{"compound": "Zn4Al4Mo3O16", "space_group": "No. 186", "method": "r2SCAN with independent particles and HSE06's gap, where absorption reaches 1 per μm", "photon energy at which absorption reaches 1 per μm [eV]": 3.14}
{"compound": "Ba2CaCl6", "space_group": "No. 189", "method": "r2SCAN+rVV10", "volume [Å³ per atom]": 26.2}
{"compound": "PbNiF8", "space_group": "No. 148", "method": "r2SCAN+rVV10", "net moment [μB per atom]": 0.00}
{"compound": "Rb4UO5", "space_group": "No. 79", "system": "temperature: 300", "method": "Boltzmann equation in PET-OMat, on a structure that the potential relaxed and DFT didn't", "mean lattice thermal conductivity at 300 K by the Boltzmann equation in a learned potential [W/(m K)]": 1.62, "lattice thermal conductivity in its best direction at 300 K by the Boltzmann equation in a learned potential [W/(m K)]": 1.74, "lattice thermal conductivity in its worst direction at 300 K by the Boltzmann equation in a learned potential [W/(m K)]": 1.38, "ratio of the best direction's lattice thermal conductivity to the worst's at 300 K by the Boltzmann equation in a learned potential": 1.27, "mean lattice thermal conductivity with one isotope of each element at 300 K by the Boltzmann equation in a learned potential [W/(m K)]": 1.63, "mean width of the phonons, as a share of their frequency, at 300 K by the Boltzmann equation in a learned potential [%]": 5.6}
{"compound": "Ca2PbSb2", "space_group": "No. 164", "method": "DFT-r2SCAN", "volume [Å³ per atom]": 33.3}
{"compound": "ZrMoC2", "space_group": "No. 166", "method": "DFT-r2SCAN", "volume [Å³ per atom]": 11.5}
{"compound": "β-Li3TaO4", "space_group": "C2/c", "method": "r2SCAN+rVV10", "net moment [μB per atom]": 0.00}
{"compound": "ScSeCl", "space_group": "Pmmn", "method": "rev-vdW-DF2", "volume [Å³ per atom]": 24.7}
{"compound": "KNaSn", "space_group": "No. 194", "system": "wavelength: 1064, thickness: 10", "method": "DFT-PBEsol", "chroma C*": 10, "share of sunlight that a flat surface absorbs [%]": 42, "transmittance of daylight through a film 10 nm thick [%]": 31, "width of the hyperbolic range of photon energy [eV]": 0.83, "contrast of the reflectance between polarisations at 1064 nm [points]": 66}
{"compound": "SrAlSiH", "space_group": "No. 164", "method": "r2SCAN+D3", "calculated Kane energy of the transition across the least direct gap [eV]": 1.38}
{"compound": "NaSnN", "space_group": "P63mc", "method": "DFT-r2SCAN", "calculated Kane energy of the transition across the least direct gap [eV]": 2.54, "calculated height of the onset of absorption above the band gap [eV]": 0.43}
{"compound": "Sr2AlHO3", "space_group": "No. 107", "method": "DFT-r2SCAN", "energy of formation [eV per atom]": -2.66}